Simulation summary

Within DFT (PBEsol), Y2CdS4 thiospinel ((001)-plane biaxial strain: -3%) is found to have an atomic volume of 24.0 A^3/atom.
Within PET-OMat-S (machine-learned potential), CdHgSTe (P3m1) is found to have a lowest zone-centre optic mode frequency (negative when imaginary) of 16.28 cm⁻¹.